Calculated properties

Q: What does r2SCAN meta-GGA give for a Sb dopant on a Ni site (Sb_Ni) in L12 Ni₃Ge (space group Pm-3m) (4.17% Sb-doped)?
A: The density of states within about 0.4 eV of the Fermi level is 0.616 states/eV per atom.

Q: What does HISS give for Zr₅AlSn₃ (space group P6₃/mcm)?
A: The density of states within about 0.4 eV of the Fermi level is 0.501 states/eV per atom.

Task: estimate the r2SCAN meta-GGA result for an Al dopant on a Si site (Al_Si) (5-fold site) in LaFeSi₂ (space group Cmcm) (1/16 substitution).
Answer: density of states within about 0.4 eV of the Fermi level 0.577 states/eV per atom

Q: What does r2SCAN meta-GGA give for dipotassium hexabromoosmate (space group I4/m)?
A: The density of states within about 0.4 eV of the Fermi level is 0.343 states/eV per atom, the spin polarisation near the Fermi level is -98.95 % and the largest spin moment on one atom is 1.375 μB.

Q: What does r2SCAN meta-GGA give for a neutral Co interstitial (Coᵢ) in Co₉B₂Ge₄ (space group I-42m) (periodic cell with 30 atoms)?
A: The density of states within about 0.4 eV of the Fermi level is 0.525 states/eV per atom, the spin polarisation near the Fermi level is -37.29 %, the net spin moment of the cell is 16.72 μB and the largest spin moment on one atom is 1.168 μB.

Q: What does r2SCAN meta-GGA give for BaCuSn (space group P-6m2)?
A: The density of states within about 0.4 eV of the Fermi level is 0.672 states/eV per atom.

Q: What does BEEF-vdW give for a Ta dopant on a W site (Ta_W) in WMn₂Si (space group Fm-3m) (1/8 substitution)?
A: The density of states within about 0.4 eV of the Fermi level is 0.583 states/eV per atom.

Task: estimate the r2SCAN+SOC result for a Re dopant on an Al site (Re_Al) in V₃Al (space group Pm-3n) (25% Re-doped).
Answer: density of states within about 0.4 eV of the Fermi level 1.107 states/eV per atom

Q: What does r2SCAN meta-GGA give for a Mo dopant on a W site (Mo_W) in Ca₂FeWO₆ (space group R3) (1/4 substitution) (remark: doubtful)?
A: The density of states within about 0.4 eV of the Fermi level is 0.192 states/eV per atom, the spin polarisation near the Fermi level is -99.97 %, the net spin moment of the cell is 16 μB and the largest spin moment on one atom is 3.831 μB.

Task: estimate the rVV10 result for HfSn₃Te₄ (space group I4mm).
Answer: density of states within about 0.4 eV of the Fermi level 0.822 states/eV per atom and highest zone-centre vibration of the computed cell 134.3 cm⁻¹

Q: What does HSE06 hybrid DFT give for a Sb dopant on a Mo site (Sb_Mo) in vanadyl molybdate (space group P4/n) (1/4 substitution)?
A: The density of states within about 0.4 eV of the Fermi level is 0.138 states/eV per atom, the spin polarisation near the Fermi level is 100 %, the net spin moment of the cell is 3 μB and the largest spin moment on one atom is 0.572 μB.

Q: What does optB88-vdW give for a neutral vacant Cu site (Va_Cu) in LaCu₂O₄ (space group I4₁/a) (periodic cell with 28 atoms)?
A: The density of states within about 0.4 eV of the Fermi level is 0.305 states/eV per atom, the spin polarisation near the Fermi level is 6.82 %, the net spin moment of the cell is 0.810 μB and the largest spin moment on one atom is 0.255 μB.

Task: estimate the DFT (PBEsol) result for Bi₄S₃OTe₂ (space group C222).
Answer: density of states within about 0.4 eV of the Fermi level 0.293 states/eV per atom

Q: What does DFT-LDA give for Ti₆TaMoCu₄ (space group I4/mmm)?
A: The density of states within about 0.4 eV of the Fermi level is 1.228 states/eV per atom.

Task: estimate the r2SCAN meta-GGA result for a neutral vacant Ta site (Va_Ta) in MgTaIr₂ (space group P4/mmm) (periodic cell with 32 atoms).
Answer: density of states within about 0.4 eV of the Fermi level 0.392 states/eV per atom

Task: estimate the HSE12s result for SrNi2Zn3 (space group P6/mmm).
Answer: density of states within about 0.4 eV of the Fermi level 0.403 states/eV per atom

Task: estimate the r2SCAN meta-GGA result for an As dopant on a Si site (As_Si) in hexagonal yttrium disilicide (12.5% As-doped).
Answer: density of states within about 0.4 eV of the Fermi level 0.459 states/eV per atom

Q: What does r2SCAN-L give for MoPd₈ (space group I4/mmm)?
A: The density of states within about 0.4 eV of the Fermi level is 0.960 states/eV per atom.

Q: What does HSE06 hybrid DFT give for a neutral As interstitial in MgRuAs (space group Pnma) (24-atom cell)?
A: The density of states within about 0.4 eV of the Fermi level is 0.247 states/eV per atom.

Task: estimate the HSE06+D3(BJ) result for a neutral Nb interstitial in TaNb2MoS8 (space group P-6m2) (48-atom cell).
Answer: density of states within about 0.4 eV of the Fermi level 0.180 states/eV per atom, spin polarisation near the Fermi level -25.18 %, net spin moment of the cell 3.905 μB and largest spin moment on one atom 0.597 μB

Task: estimate the HSE12 result for a neutral Sr vacancy (12-fold site) in Sr4Nb3O10 (space group I4/mmm) (34-atom cell).
Answer: density of states within about 0.4 eV of the Fermi level 0.166 states/eV per atom

Task: estimate the HSE06 hybrid DFT result for neutral interstitial H (Hᵢ) in ordered Zr₀.₇₅Ti₀.₂₅N (space group Cmmm) (periodic cell with 32 atoms).
Answer: density of states within about 0.4 eV of the Fermi level 0.293 states/eV per atom

Q: What does DFT-LDA give for Bi substituting for Sb in Cu3SbS4 (space group Pmn21) (1 in 4)?
A: The density of states within about 0.4 eV of the Fermi level is 0.410 states/eV per atom.

Task: estimate the r2SCAN+rVV10 result for Hf3Pd5 (space group P4/mmm).
Answer: density of states within about 0.4 eV of the Fermi level 0.498 states/eV per atom

Q: What does HISS+SOC give for a neutral Se vacancy in a sheet of PtPdTe3Se (24-atom cell)?
A: The density of states within about 0.4 eV of the Fermi level is 0.276 states/eV per atom.

Task: estimate the HSEsol result for Sc substituting for Co in Co2ZrSi2 (space group I4/mmm) (1 in 10).
Answer: density of states within about 0.4 eV of the Fermi level 0.319 states/eV per atom

Task: estimate the DFT-LDA result for a neutral Y-on-Sn antisite (Y_Sn) in YAl₄Sn (space group F-43m) (periodic cell with 48 atoms).
Answer: density of states within about 0.4 eV of the Fermi level 0.577 states/eV per atom

Q: What does MS1 give for a neutral Te interstitial in Sc2TeSe (space group R-3m) (28-atom cell)?
A: The density of states within about 0.4 eV of the Fermi level is 0.557 states/eV per atom.

Q: What does r2SCAN meta-GGA give for a neutral Pt interstitial (Ptᵢ) in MgLaPt₄Al₂ (space group R-3m) (periodic cell with 32 atoms)?
A: The density of states within about 0.4 eV of the Fermi level is 0.360 states/eV per atom.

Q: What does DFT (PBEsol) give for an In dopant on a Cu site (In_Cu) in Cu₃Sn (space group P6₃/mmc) (1/18 substitution)?
A: The density of states within about 0.4 eV of the Fermi level is 0.244 states/eV per atom.

Task: estimate the DFT-LDA result for Mg₂Rh₃In (space group Cmmm).
Answer: density of states within about 0.4 eV of the Fermi level 0.537 states/eV per atom

Task: estimate the r2SCAN meta-GGA result for Sc₃Hf₂ZrN₆ (space group C2/m).
Answer: density of states within about 0.4 eV of the Fermi level 0.223 states/eV per atom